Calculated properties

RPBE predicts that an ordered alloy with Y on 1 of 4 Al sites in AlN (P63mc) (wurtzite structure, neutral Al3YN4 cell of symmetry P3m1, Y fills whole (0001) planes) has a mean lattice constant a (of the host's cell) of 3.294 Å and a mean lattice constant c (of the host's cell) of 5.365 Å.
PBEsol gives an ordered alloy with Al on 1 of 16 Si sites in Si (Fd-3m) (neutral Si15Al cell of symmetry F-43m) a mean lattice constant a (of the host's cell) of 5.467 Å.